First-principles data

[LC-ωPBE] scandium aluminum nitride (ScAlN₂) (space group P4̄m2), -2% biaxial strain in the (001) plane: calculated bandgap energy = 8.6 eV
[PET-OMat-S (machine-learned potential)] ruthenium copper platinum oxide (Ru₂CuPtO₈) (space group Immm), -0.5% biaxial strain in the (100) plane: mean atomic volume = 11 Å^3/atom
[HSE06] Cd-Al compound CdAl₂ (space group Fm3̄m): calculated bandgap energy = 0.0 eV
[PET-MAD-S 1.6 (machine-learned potential)] SrCaNI (space group P6₃mc): formation energy = -1.4 eV per atom
[HISS+SOC] SnTe (space group Pnma): calculated minimum direct band gap = 0.964 eV; vs lab value: SnTe (Fm-3m): band gap = 0.3 eV (0 K)
[MACE-MPA-0 (machine-learned potential)] magnesium cadmium sulfide (MgCd₂S₃) (space group Immm): mean atomic volume = 20 Å^3/atom
[PBEsol] copper aluminum sulfide (CuAlS₂) (space group C2): mass per unit volume = 3.184 g/cm^3, mean nearest-neighbour distance = 2.167 Å, lattice parameter a = 8.176 Å, cell parameter along the b axis = 9.497 Å, lattice parameter c = 5.797 Å, lattice angle β of the conventional cell = 134.2 deg; vs lab value: CuAlS2 (chalcopyrite, I-42d): density = 3.47 g/cm³
[HSE06] Fe4Al3Ge (space group Im-3m): net spin moment = 0.3 μB per atom